{"compound": "MgZr2Pt", "system": "(110)-oriented slab, ~12 Å thick", "method": "r2SCAN", "average DOS within approximately ±0.2 eV of the Fermi level [states/eV per atom]": 0.653}
{"compound": "ordered Sr1.5Ca0.5Zn", "space_group": "P4/mmm, No. 123", "system": "(110)-oriented surface, 10.9 Å thick film", "method": "optB88-vdW", "average DOS within approximately ±0.2 eV of the Fermi level [states/eV per atom]": 0.852}
{"compound": "V4Ni2P3", "system": "(010)-oriented slab, approximately 10 Å in thickness, {10-10}-oriented in the parent hexagonal frame, tantalum in place of the outermost vanadium", "method": "PBEsol", "average DOS within approximately ±0.2 eV of the Fermi level [states/eV per atom]": 0.791}
{"compound": "rutile-type palladium(II) fluoride", "space_group": "P42/mnm, No. 136", "system": "(001)-oriented surface, 5.2 Å thick film", "method": "r2SCAN", "average DOS within approximately ±0.2 eV of the Fermi level [states/eV per atom]": 0.699}
{"compound": "Ca2PdAu", "space_group": "Fm-3m, No. 225", "method": "HSE06", "average DOS within approximately ±0.2 eV of the Fermi level [states/eV per atom]": 0.342, "mean magnitude of the group velocity on the Fermi surface [10⁵ m/s]": 8.814}
{"compound": "Zr2CSi", "space_group": "Pmn21, No. 31", "system": "(100)-oriented surface, 9.6 Å thick film", "method": "PBEsol", "average DOS within approximately ±0.2 eV of the Fermi level [states/eV per atom]": 0.367}
{"compound": "BaPtZnIn", "space_group": "R3m", "system": "(11-20) surface, 6.7 Å film", "method": "HSE06", "average DOS within approximately ±0.2 eV of the Fermi level [states/eV per atom]": 0.304}
{"compound": "TiW2CrN2", "space_group": "P4mm, No. 99", "system": "(110)-oriented surface, 8.4 Å thick film", "method": "r2SCAN", "average DOS within approximately ±0.2 eV of the Fermi level [states/eV per atom]": 0.371}
{"compound": "MnFe2PdNi2", "space_group": "P4mm", "system": "(110) surface, 7.4 Å film", "method": "r2SCAN", "average DOS within approximately ±0.2 eV of the Fermi level [states/eV per atom]": 0.641, "spin polarisation in the vicinity of the Fermi level [%]": -51.58, "highest spin moment of any atom [μB]": 4.184}
{"compound": "SrCa2Zn2", "space_group": "I4/mmm, No. 139", "system": "(100)-oriented surface, 7.4 Å thick film", "method": "PBEsol", "average DOS within approximately ±0.2 eV of the Fermi level [states/eV per atom]": 0.814}
{"compound": "Y3Cu4Zn2", "space_group": "C2/m", "system": "(110) surface, 15.5 Å film", "method": "r2SCAN", "average DOS within approximately ±0.2 eV of the Fermi level [states/eV per atom]": 0.747}
{"compound": "HfNb3CN2", "space_group": "Imm2", "method": "N12", "average DOS within approximately ±0.2 eV of the Fermi level [states/eV per atom]": 0.453}